{"formula": "amorphous HfO2 surface with an OH density of 6.7 nm⁻²", "case": "trichloro(cyclopentadienyl)hafnium adsorbed on a full inhibitor layer of acetylacetone (enol) (bound by Hacac + OH* → C5H7O2* + H2O; 3.3 per nm²), supercell area 1.19 nm², p_gas = 10 Pa", "xc": "transition-state theory on r2SCAN+rVV10", "remark": "not checked against measurements; one patch of a glass that a learned potential made; with estimated vibrations", "log10 of the equilibrium fractional coverage by the intact molecule, ignoring reactions (250 °C)": -9.2}